Calculated properties

| Crystal | Case | Method | Cell length a [Å] | Cell length b [Å] | Cell parameter along the c axis [Å] | avg. dopant–NN distance (4 neighbors) [Å] | Relative change in mean atomic volume [%] |
|---|---|---|---|---|---|---|---|
| ferropseudobrookite (FeTi$_{2}$O$_{5}$) | P incorporated on the O sublattice ($\mathrm{P_{O}}$) (next to 1 Fe and 3 Ti), 1 in every 30 substituted | r²SCAN | 3.848 | 9.736 | 10.03 | 2.334 | 2.415 |